First-principles data

According to r2SCAN, interstitial N in Aurivillius-phase SrBi2Ta2O9 [Cmc21] has a Q_Bader(N), q = +5 of 0.87 e, a Q_Bader(N), q = +3 of 0.48 e, a Q_Bader(N), q = 0 of -0.54 e, a Q_Bader(N), q = -1 of -0.85 e and a Q_Bader(N), q = -3 of -1.52 e.